a-ZrO2/a-Al2O3 stack, Al atom (bonded to 4 O at 1.75 to 1.77 Å; 2.2 Å from the defect's centre; 3.2 Å into the amorphous Al2O3 from the interface) at an O vacancy (charge +2; 1.1 Å into the amorphous Al2O3 from the interface) in a stack by HSE06 (remark: one small model of the interface) -> ground-state IAO charge of Al 1.35 e
Al2O3/Si(001) interface, Al atom (bonded to 4 O at 1.72 to 1.90 Å; 3.2 Å from the defect's centre; 5.9 Å into the amorphous Al2O3 from the other interface) at an O vacancy (charge +2; 6.7 Å into the amorphous Al2O3 from the interface) in a stack by HSE06 (remark: one small model of the interface; includes a wider rearrangement of the stack; atoms move off their sites) -> ground-state IAO charge of Al 1.35 e